First-principles data

compound  space group  theory  result  lab value
skutterudite PrRu4P12  -  optB86b-vdW  lattice constant a 8.085 Å  a = 8.052 Å (filled skutterudite)
Mn3Sn  P63/mmc, No. 194  r²SCAN+rVV10, corrected for spin-orbit coupling  energy of formation -0.06 eV per atom  -